## Ag₂Al₆AsP₃Te₄ (Fmm2)
HSE06 hybrid DFT results
density: 4.288 g/cm³
mean distance to the nearest neighbour: 2.508 Å
lattice constant a: 8.140 Å
lattice constant b: 8.143 Å
lattice constant c: 24.67 Å
mean distance from As to its 4 nearest neighbours: 2.479 Å